When a freestanding sheet of S5 Sb8 Te7 is calculated with PBE+D3 (remark: doubtful: it includes the strain energy of another functional's geometry), the E<sub>mix</sub> (reference: Sb<sub>2</sub>Te<sub>3</sub> and Sb<sub>2</sub>S<sub>3</sub> sheets of the same type) is 38.49 meV atom⁻¹.